DFT results

Formula & System & Functional & Remark & ⁷¹Ga quadrupole coupling C_Q (eQV_zz/h) [MHz] \\
\hline
amorphous InGaZnO4 of low density (5.24 g/cm³) & Ga atom (bonded to 4 O at 1.83 to 1.89 Å) (the lower in coupling of 2 such), defect-free, quenched sample 4 & r2SCAN with semicore states & such values missed their lab check; a learned potential made the glass & -9.3 \\